DFT results

Q: What does DFT-PBE give for CeScS2 in R-3m?
A: The calculated VBM–CBM gap is 0.00 eV.

Task: estimate the DFT-HSE06 result for RbNbO3 in Imma.
Answer: calculated min. direct gap 5.74 eV